zinc blende beryllium selenide (space group F-43m), vanadium-on-Be substitution / r²SCAN with HSE06 band edges / unpaired-electron count n<sub>unp</sub> at a net charge of +1: 2 / unpaired-electron count n<sub>unp</sub> at a net charge of 0: 3 / unpaired-electron count n<sub>unp</sub> at a net charge of -1: 4